1. half-Heusler ZrIrSb, (001) plane strained biaxially by -3.6%: r2SCAN meta-GGA E_strain 50.04 meV/atom, mean in-plane stress σ_∥ (positive = tensile) -10.84 GPa
2. monoclinic Br1 Cl1 H2 O2 Pb1 Sr1 (space group #8), +1% [100] uniaxial strain: MS0 E_strain 0.080 meV/atom, uniaxial tensile stress (negative in compression) 0.308 GPa
3. tetragonal Fe2 Mn1 Ni1 (space group #139), (001) in-plane biaxial strain of +2%, no out-of-plane cell relaxation: PET-OMat-S (machine-learned potential) E_strain 9.552 meV/atom, mean in-plane stress σ_∥ (positive = tensile) 5.931 GPa
4. trigonal ordered K₁.₅Na₀.₅Mo₀.₅W₀.₅O₄ (space group #156), +1% [112̄0] uniaxial strain: SOGGA (remark: doubtful: the cells may differ in a second way, such as a distortion that only some of them made, so their differences needn't come from the stated change) E_strain -0.052 meV/atom, uniaxial tensile stress (negative in compression) 0.258 GPa
5. Sb2SnSe5 (space group P1), -0.8% biaxial strain in the (001) plane: SevenNet-l3i5+D3(BJ) (machine-learned potential) E_strain 0.270 meV/atom, mean in-plane stress σ_∥ (positive = tensile) -0.177 GPa
6. tetragonal ordered Hg₀.₆Zn₀.₄Te (space group #119), +2.4% [001] uniaxial strain: DFT-LDA E_strain 1.708 meV/atom, uniaxial tensile stress (negative in compression) 0.777 GPa
7. As4S3O (space group P1), +3% biaxial strain in the (001) plane, other dimensions held: PET-OMAD-S+D3(BJ) (machine-learned potential) E_strain 10.65 meV/atom, mean in-plane stress σ_∥ (positive = tensile) 2.744 GPa
8. MgGeO₃ ilmenite, -2% [0001] uniaxial strain: r2SCAN meta-GGA E_strain 3.527 meV/atom, uniaxial tensile stress (negative in compression) -5.818 GPa